A lanthanum-on-hafnium substitution complexed with a vacant oxygen site in hafnon (HfSiO4) (charge +2, spin 1/2, about C1 symmetry, nucleus: Si with 4 O at 1.60 to 1.65 Å, 1.65 Å from the atom with the most spin) was studied in r²SCAN on HSE06 geometries (remark: the defect's images may have set the spin's place), where its net spin on the atom (in its Voronoi cell) equals -0.010 electrons.

The etch step *HfF4 + *O + HF(g) + HF(g) → *HfF4-F + *O-H + HF(g) (HF splitting its H-F bond over HfF4 and O, with a second HF as the proton's relay) on fluorinated monoclinic HfO2(-111) surface at a F coverage of 18.3 nm⁻² (1.31 nm² cell, Hf site starting with 1.96, 1.98 and 2.22 Å bonds to O and 2.01, 2.05, 2.14 and 2.34 Å bonds to F) was studied in rev-vdW-DF2//r²SCAN+rVV10 (remark: not checked against measurements; the surface is metastable, as it has a lower form), where its co-adsorption energy of both molecules before reaction (negative if bound) equals -1.07 eV and its reaction energy (from the separated reactants to the separated products) equals 0.70 eV.

Within G0W0@ωB97X-D3(BJ)//ωB97X-D3(BJ), gaseous As(SH)3 (name: tris(sulfanyl)arsine) (remark: not checked against measurements) is found to have a binding energy of occupied level 8 (counted from the highest, with levels of like energy grouped) of 22.5 eV and a binding energy of occupied level 9 (counted from the highest, with levels of like energy grouped) of 24.2 eV.

Ti at the coincidence-site interface formed by joining Cu(111) to Mo(110) (one solute per 1.11 nm² of interface, lattice-matched at 10:8 surface cells with a 5.3° twist, mismatch strain of 0.3% and -1.7% taken up by Mo) was studied in RPBE (remark: not checked against measurements; an idealized interface, with no sites tried inside the Mo), where its segregation energy from a substitutional site in bulk Cu (negative if bound) (most stable site) equals -0.57 eV.

The reaction SiH4(g) → SiH3* + H* (dissociative adsorption) at the two atoms of one dimer (bare As and bare As) on clean AlAs(001)-c(4×4)β (the dimer is the middle one of its block, 1.28 nm² cell) was studied in rev-vdW-DF2//r²SCAN+rVV10 (remark: not checked against measurements), where its adsorption energy before reaction (negative if bound) equals -0.20 eV.

Within r²SCAN on r²SCAN+rVV10 geometries, a surface Si atom (bonded to 3 O, and to N of the adsorbate; 1.7 Å below the adsorbate-free surface's top heavy atom) beside adsorbed atomic N on am-SiO2 with a surface OH concentration of 4.1 per nm² (adsorbed at an areal density of 0.69/nm²) (remark: one small patch, and a learned potential made the glass; the surface is metastable, as it has a lower form; a bond of the surface opens) is found to have a Bader charge of Si (ground state) of 3.17 e and a Bader charge of Si (with the core hole, counting its charge) of 3.32 e.

Within DD-PBE0, O-vacancy defect in a-In-Sn-Zn-O of metal composition In:Sn:Zn = 3:1:2 (atomic) (22 sites able to capture electrons sampled, EF − E_CBM = 0) (remark: a learned potential made the glass; not checked against measurements) is found to have a share of sites whose stable charge is +2 of 73 % and a share of sites whose stable charge is 0 of 27 %.

Cl diffusion along the coincident-site Rh(111)/Al2O3(0001) heterointerface (Al-terminated α-Al2O3) (commensurate 3:1 interface supercell, rotated 30°, Al2O3 strained -2.2%/-2.2%) was studied in GGA-PBEsol (remark: the same calculation in r2SCAN missed its lab check; an idealized interface; the cell's two interfaces act on each other across the thin layer), where its energy of the substitutional Cl above the most stable state of Cl there equals 0.59 eV and its energy of the pair of substitutional Cl and a vacancy on Rh sites above the most stable state of Cl there equals 0.00 eV.

An O atom (neighbours Ga at 1.87 Å (which has 4 O), Ga at 1.94 Å (5 O), Ga at 1.96 Å (5 O)) in amorphous In-Ga oxide (In:Ga = 1:5) (defect-free, quenched sample 7, 1 eV broadening, energy scale calibrated to ZnO's measured peak) was studied in r²SCAN with a full core hole (remark: not checked against measurements; a learned potential made the glass), where its peak cross-section of the O K-edge absorption (1st of 3 peaks) equals 1.18 Mb, its peak cross-section of the O K-edge absorption (2nd of 3 peaks) equals 0.72 Mb and its peak cross-section of the O K-edge absorption (3rd of 3 peaks) equals 0.46 Mb.

Within ωB97M-V/SMD//B3LYP-D4, the second transition state in the aqueous oxidation of the Si-Si bond of SiH(NH2)2-SiH3 (a cluster model of silicon-rich nitride) by H2O2 (3 further explicit waters, etchant at 1 mol/L, multistep oxidation; at this point: Si-O forms, Si-Si breaks, O-O breaks and H transfer) is found to have a Si-Si Wiberg bond order (bond to the leaving group) of 0.68, an intrinsic atomic orbital charge on the central Si of 1.25 e and an intrinsic atomic orbital charge on the leaving Si of 0.29 e.

A scandium-on-gallium substitution in CuAu-type InGaAs2 (alternating In and Ga (001) planes (real alloy largely random), charge state 0) was studied in r²SCAN (remark: such values missed their lab check, which had only other elements; one k-point can split like atoms by about 0.3 eV), where its initial-state In 3d binding-energy shift from the perfect crystal (mean over 8 atoms 4.2 Å from the defect's centre) equals 0.02 eV and its initial-state Ga 2p binding-energy shift from the perfect crystal (mean over 4 atoms 4.2 Å from the defect's centre) equals -0.05 eV.

Within r²SCAN+rVV10, the band of the bend of OH bonded to two Al and Mo (2 modes per cell) at the reacting site after the step O-H* + O-MoF5* → (O)2MoF4* + HF (earlier: MoF6 binds at O-H and loses F as HF) on hydroxylated α-Al2O3(0001), with 15.3 bridging OH per nm² (1.4 nm² cell) (remark: the product may have lower forms; less sure, as it couples to atoms that were held) is found to have a share of the named motion in the band of 33 %.

Within a mean-field microkinetic model on RPBE//rev-vdW-DF2 (worse than guessing on published processes), the thermal (non-plasma) ALD of Mo on Mo(110), a MoCp2Cl2 half-cycle followed by a (CH3)2NNH2 half-cycle (doses: 10 Pa for 2 s then 100 Pa for 10 s, with 5 s purges) (remark: this model missed its lab check; the precursor already loosens a ligand as it lands; the model has no sink for the precursor's carbon, so any that stays limits growth; no growth of Mo, with solid C favoured; that may be false, as this functional puts deposition too far uphill) is found to have a net Mo growth per cycle (100 °C) of 0.00 atoms/nm², a net Mo growth per cycle (200 °C) of 0.00 atoms/nm², a net Mo growth per cycle (300 °C) of 0.00 atoms/nm² and a net Mo growth per cycle (400 °C) of 0.00 atoms/nm².

Within HSE06-D3(BJ)//r²SCAN+rVV10, the etch step (*N)(*O)2Si(NH2) + HF(g) → (*N)(*O)SiF(NH2) + *OH (HF breaking the Si-O back bond) on amorphous Si2N2O surface with 1.7 NH2/nm², 3.4 OH/nm² and 3.4 NH/nm² (at the Si atom initially bonded to two O (1.63, 1.64 Å) and two N (1.71, 1.72 Å), 1.63 Å bond cleaved, 1.18 nm² surface cell) (remark: one patch of a glass that a learned potential made; one site of one small amorphous model; the surface is metastable, as it has a lower form) is found to have a calculated gap of the thin slab with its surface states (before the step) of 5.19 eV, a highest occupied level of the slab (before the step, relative to vacuum) of -6.25 eV and a lowest unoccupied level of the slab (before the step, relative to vacuum) of -1.06 eV.

Within r²SCAN, a phosphorus-on-magnesium substitution in normal spinel MgAl2O4 is found to have a distance from the P atom to its nearest neighbour, O (charge -1) of 1.97 Å and a displacement of the P atom from the lattice site (charge -1) of 0.60 Å.

Within r²SCAN+rVV10, (111)-oriented polar orthorhombic Hf0.5Zr0.5O2 (space group Pca2_1) between short-circuited (0001)-oriented ruthenium electrodes (6 cation planes thick, ordered alloy, hcp Ru strained to fit the film, single domain, polarization counted from cubic fluorite, with Ga in place of all the outermost cations and 1/2 O removed for each outermost cation at its top interface, polarized away from the top interface, at the interface that the polarization points away from) (remark: not checked against measurements; the film reconstructed here) is found to have an areal density of contacts from the film's O to the electrode's Ru of 15.5 per nm², a shortest length of contacts from the film's O to the electrode's Ru of 1.97 Å, a mean length of contacts from the film's O to the electrode's Ru of 2.06 Å, an areal density of contacts from the film's Ga to the electrode's Ru of 11.0 per nm², a shortest length of contacts from the film's Ga to the electrode's Ru of 2.53 Å and a mean length of contacts from the film's Ga to the electrode's Ru of 2.94 Å.

Within r²SCAN, an O atom (bonded to 1 Ga and 3 Zn; 2.69 Å from the defect) at an O vacancy holding one H (charge +1; as H on metal; the missing O was bonded to 2 Ga and 2 Zn; nearest metals Ga at 1.8 Å, Ga at 1.9 Å, Zn at 2.5 Å, Zn at 2.7 Å and Zn at 3.3 Å) in amorphous multicomponent oxide with In, Ga and Zn cations in a mole ratio of 1:1:4 (remark: not checked against measurements; a learned potential made the glass; includes a lasting rearrangement of the glass; without the cell's charged background, about 0.2 eV higher per unit of positive charge; with the core hole its sign may differ) is found to have an initial-state O 1s binding-energy shift (relative to its element's mean in the defect-free film) of 0.23 eV and an initial-state O 1s binding-energy shift (relative to the same atom without the defect) of 0.01 eV.

the reaction TaCp2(NH)* → TaCp2* + NH* on N-terminated ε-TaN(10-11) was studied in r²SCAN+rVV10//rev-vdW-DF2 (remark: the same calculation in rev-vdW-DF2 missed its lab check), where its activation barrier from the adsorbed reactant equals 1.00 eV.

Within harmonic transition-state theory on rev-vdW-DF2, the reaction SiH3N(CH3)2* → SiH2N(CH3)2* + H* on Si-terminated MnP-type RhSi(011) (axes b < a < c) precovered with 3.8 CH2CHCH2 per nm² (simulation cell of 1.58 nm² in the surface plane) (remark: this method missed its lab check on clean surfaces' barriers; the layer rearranges into a higher form than its reference, and a lower one may exist; an adsorbed state may be short-lived; it may split as it lands; the layer has a lower arrangement that the search missed; may be too fast, as any rise to the separated fragments isn't counted) is found to have a log10 of the forward rate constant in s⁻¹ (200 °C) of 13.0, a log10 of the forward rate constant in s⁻¹ (300 °C) of 13.1 and a log10 of the forward rate constant in s⁻¹ (400 °C) of 13.1.

Within r²SCAN, an O atom (bonded to 1 In and 2 Ga; 3.95 Å from the defect) at interstitial H (charge +1; as a hydroxyl; nearest metals In at 2.5 Å, Ga at 2.5 Å, Ga at 2.7 Å, Ga at 3.1 Å and Ga at 3.1 Å) in amorphous In-Ga-O with In:Ga = 1:1 (remark: not checked against measurements; a learned potential made the glass; includes a lasting rearrangement of the glass; without the cell's charged background, about 0.2 eV higher per unit of positive charge; with the core hole its sign may differ) is found to have an initial-state O 1s binding-energy shift (relative to its element's mean in the defect-free film) of 0.52 eV and an initial-state O 1s binding-energy shift (relative to the same atom without the defect) of 0.07 eV.

gaseous Si(OH)2(OEt)2 (name: diethoxydihydroxysilane) was studied in binary-encounter-Bethe (BEB) theory on G0W0 levels//ωB97X-D3(BJ) (remark: not checked against measurements), where its electron energy at the peak of the ionization cross section equals 83 eV.

free-standing 2H-WS2 monolayer with Zr at the S site was studied in HSE06 (remark: such values missed their lab check), where its transition level above valence band (+1/0) equals 0.30 eV, its transition level below conduction band (+1/0) equals 2.07 eV, its transition level relative to the vacuum level (+1/0) equals -5.82 eV, its transition level above valence band (0/-1) equals 2.72 eV, its transition level below conduction band (0/-1) equals -0.36 eV and its transition level relative to the vacuum level (0/-1) equals -3.40 eV.

the reaction HfNBr3* → HfNBr2* + Br* on Hf/N-terminated HfN(100) was studied in RPBE//rev-vdW-DF2 (remark: this method puts whole depositions too far uphill), where its reaction energy (each species adsorbed separately) equals 0.08 eV.

Gd in place of Zr at the 180° domain wall on (100) in polar orthorhombic (Pca21) ZrO2 (with the tetragonal pattern kept and the polar layers in register, charge -1, defect at (0, 0, 0) of the non-polar parent's cell, one defect per 51 Å² of wall) was studied in r²SCAN+rVV10, where its shortest bond of Gd (at its best place at the wall) equals 2.19 Å, its Bader charge of Gd (at its best place at the wall) equals 2.21 e, its shortest bond of Gd (in its preferred domain) equals 2.17 Å and its Bader charge of Gd (in its preferred domain) equals 2.20 e.